Calculated properties

formula  space group  theory  result
scandium telluride Sc$_2$Te$_3$  P$\bar{1}$  r²SCAN+rVV10  electron mass (at 9° from the normal to the bc plane) 0.45 m_e; electron mass (at 4° from b) 0.58 m_e; electron mass (normal to the ab plane) 5.0 m_e
mercury sulfide HgS  Pm$\bar{3}$n  r²SCAN+rVV10  electrons per atom (filled shells, Hg 5d) 9.9; band centre from the valence band top (filled shells, Hg 5d) -6.38 eV; electrons per atom (filled shells, S 3p) 5.0; band centre from the valence band top (filled shells, S 3p) -2.57 eV